When SrNiTeO6 in P312 is calculated with DFT-r2SCAN, the average volume per atom is 13.2 Å^3/atom.